{"compound": "3C-silicon carbide", "space_group": "F-43m, #216", "system": "Gd_C center, RTA at 300 K, 1×10²⁰ cm⁻³ defects in the +3 charge state, Gd displaced from the lattice site on relaxation, without phonon–carrier scattering", "method": "HSE06 (partly with r2SCAN force constants) + T-matrix and Boltzmann transport", "remark": "the same calculation in r2SCAN missed its lab check on dopants that give free carriers; the defect's scattering is probably a little low; may not be converged in the phonon mesh; from a small supercell, whose images affect the defect strongly", "phonon frequency f_50 at 50% of the accumulated κph [THz]": 5.8, "Λph at 50% cumulative κph [nm]": 56}